Calculated properties

[r²SCAN] ordered Hg0.25Mg0.75Te in Cm: atomic volume = 34.2 Å³ per atom
[GGA-PBEsol] RuMnTiSi in F-43m: DOS near E_F (about ±0.4 eV) = 0.838 states/eV per atom, DOS spin polarization near E_F = -51.08 %, max. atomic spin moment m_s = 0.844 μB